First-principles data

Formula  Case  Method  Remark  ²H C_Q [MHz]  η (EFG)
amorphous InGaZnO4 quenched at 270 K/ps  H atom (of a hydroxyl; nearest O at 0.969 and 2.31 Å; its O has Ga at 1.83 Å (which has 4 O)) at interstitial H (charge -1; as a hydroxyl; nearest metals Ga at 2.3 Å, Ga at 2.8 Å, In at 3.3 Å, In at 3.3 Å and In at 3.6 Å)  HSE06 on r2SCAN geometries  such values missed their lab check, which had only other elements; a learned potential made the glass; metals trap two of the electrons, and in HSE06 such forms are almost never as stable as charge +1  0.298  0.05